First-principles data

formula & case & method & remark & length of the new H-Ti bond in the product [Å] \\
\hline
a-TiO2 with a surface OH coverage of 4.1 per nm² & reaction C2H5O* + H2 → EtOH + H* at a full inhibitor layer of ethanol (bound by EtOH + OH* → C2H5O* + H2O; 4.1 per nm²), 1.46 nm² of surface per supercell & r2SCAN+rVV10 & one patch of a glass that a learned potential made & 1.74 \\